Computed values

r2SCAN+rVV10 gives ScInSe₃ in I4mm, no. 107 a magnetic moment per atom of 0.00 μB per atom.

r2SCAN gives LiHgPb₂ in P4/mmm, no. 123 a magnetic moment per atom of 0.00 μB per atom.